Task: estimate the r²SCAN result for MoNbSi₂ (space group #44) (on the lattice of NbMoAs2).
Answer: total EPC strength λ 0.607 and electron mean free path (EMFP) at 300 K 3.618 nm

Task: estimate the GGA-PBEsol result for delafossite CoPdO₂ (+3.6% shear strain between [11-20] and [0001]).
Answer: total EPC strength λ 0.053 and electron mean free path (EMFP) at 300 K 46.86 nm

Q: What does GGA-PBEsol give for InCu₂Hf (space group #225) (remark: doubtful: two programs disagree under PBEsol)?
A: The total EPC strength λ is 0.287.

Task: estimate the r²SCAN result for In₃NAsSb (space group #156) (-0.5% uniaxial strain along [1-100]) (remark: doubtful).
Answer: total EPC strength λ 0.329 and electron mean free path (EMFP) at 300 K 7.205 nm